Simulation summary

## MnIn$_{2}$S$_{2}$Se$_{2}$ (space group P1, no. 1)
M08-HX results
calculated band gap: 4.3 eV

## Sr$_{3}$CaS$_{2}$O$_{2}$ (space group P4/mmm, no. 123)
MACE-MPA-0 (machine-learned potential) results
remark: doubtful: the cell and its end members may not have kept one structure
energy of mixing from Sr3CaO4 and Sr3CaS4 in the Pm-3m structure: 239.2 meV/atom

## BaSiF$_{6}$ (space group R$\bar{3}$m, no. 166), +1% uniaxial strain parallel to [0001]
r2SCAN results
remark: without LO-TO splitting
highest zone-center phonon frequency: 714 cm-1

## Cd$_{7}$S$_{2}$Se$_{2}$Te$_{3}$ (space group R3m, no. 160), in the unit cell of Hg$_{7}$S$_{2}$Se$_{2}$Te$_{3}$
HSE06 results
calculated band gap: 0.8 eV